Crystal & Space group & System & Functional & Remark & Surface energy [J/m²] \\
\hline
NaO3 & Imm2 & (010) surface, 16.2 Å film & vdW-DF & doubtful: it includes the strain energy of another functional's geometry & 0.69 \\